Computed values

SevenNet-l3i5 (machine-learned potential) gives Bi2YScO6 (space group #156) a lowest q = 0 optical phonon frequency ν_opt (minus sign if imaginary) of 44.65 cm⁻¹.

PET-OMat-S (machine-learned potential) predicts that Zr3PtS8 (space group #166) (under biaxial strain of -2% in the (11-20) plane) has a strain-induced change in total energy of 4.706 meV per atom and an average in-plane stress (tensile positive) of -1.728 GPa.